DFT results

BiPd in #194; revPBE (remark: doubtful: it includes the strain energy of another functional's geometry); formation enthalpy: -0.29 eV per atom
ZnTiCl6 in R-3; DFT (LDA); formation enthalpy: -1.61 eV per atom
InGaSe2 in #130; DFT (LDA) (remark: doubtful: it includes the strain energy of another functional's geometry); formation enthalpy: -0.47 eV per atom
AISe (AgInSe2) in #140; DFT (LDA); mean density of states in a window of roughly ±0.2 eV centred on EF: 0.030 states/eV per atom